First-principles data

With PBEsol, we obtain for trigonal intermetallic Co2PdAl3 [P-3m1] an energy of mixing from PdAl and CoAl in the Pm-3m structure of 63.44 meV/atom, a Poisson's ratio (Hill average) of 0.290, a longitudinal speed of sound in a polycrystal of 6.555 km/s, a transverse speed of sound in a polycrystal of 3.566 km/s and an elastic Debye temperature of 513.2 K.